When a free-standing (101) film of 6 cation layers cut from tetragonal (P42/nmc) HfO2 (indexed on a 3.6 × 3.6 × 5.2 Å cell, bare, doped with 2 Lu for Hf and 1 O vacancy per 45 Å² cell, dopants in the middle layers) is calculated with r²SCAN+rVV10 (remark: not checked against measurements; includes the doped film's leaving its phase), the shortest distance from Lu to Lu is 3.50 Å, the shortest distance from Lu to O vacancy is 4.02 Å and the mean change in the bond vectors far from the dopants is 0.44 Å.